Calculated properties

Mo(110) surface covered by half a monolayer of oxygen on triply coordinated sites in a (2×1) pattern, reaction Ru(dmbd)(CO)3 → C9H9O3Ru* + H* (by C-H scission, on the surface's metal atoms; Ru(dmbd)(CO)3 = tricarbonyl(2,3-dimethylbutadiene)ruthenium), cell footprint 1.12 nm², gas pressure set to 10 Pa | transition-state theory on rev-vdW-DF2//r²SCAN+rVV10 (remark: this method missed its lab check on sticking probabilities; assumes that the H is carried off; includes a rearrangement of the surface; with estimated vibrations) | base-10 logarithm of the per-site net rate in s⁻¹ at 150 °C, assuming no competing reactions: -8.4 | base-10 logarithm of the per-site net rate in s⁻¹ at 250 °C, assuming no competing reactions: -4.3 | base-10 logarithm of the per-site net rate in s⁻¹ at 350 °C, assuming no competing reactions: -2.7 | base-10 logarithm of the per-site net rate in s⁻¹ at 450 °C, assuming no competing reactions: -2.8
fluorite calcium difluoride, V_F-V_Ca, energetically preferred configuration in each charge state | DD-r²SCAN (remark: the supercell may bias an open shell's anisotropy; not checked against measurements) | minimum dE_f/dε over defect orientations for biaxial tensile strain in the (001) plane, charge state 0: -64 meV/% | largest (most positive or least negative) strain derivative of the formation energy among defect orientations, (001) biaxial tension, q = 0: -42 meV/% | dE_f/dε for uniaxial stress ∥ [110] (ε > 0 in tension, q = 0, min. over orientations): -40 meV/% | maximum ∂E_form/∂ε over orientations, uniaxial tension along [110] with lateral relaxation, charge state 0: 9 meV/%
NiAl(110) with a terrace Br coverage of 4.3 nm⁻², etch step *AlBr + *Br → AlBr2(g) (the Al is an adatom, and takes Br from the terrace), 0.92 nm² surface cell | rev-vdW-DF2//r²SCAN+rVV10 (remark: not checked against measurements; the open-shell product is less sure) | maximum energy climb along the path through desorption, from any state to a later one: 3.13 eV
H-passivated Si(001)-(2×1), reaction AsH3(g) + H* → AsH2* + H2(g) (exchange with a surface group; the two bonds swap partners) at a surface Ge atom next to Ge, 2.36 nm² surface cell | transition-state theory on rev-vdW-DF2//r²SCAN+rVV10 (remark: not checked against measurements) | log10 of the number of barrier crossings per second per free site from the gas at 1 Torr, 400 °C: -8.2 | log10 of the number of barrier crossings per second per free site from the gas at 1 Torr, 600 °C: -5.5 | log10 of the number of barrier crossings per second per free site from the gas at 1 Torr, 800 °C: -3.8 | log10 of the number of barrier crossings per second per free site from the gas at 1 Torr, 1000 °C: -2.6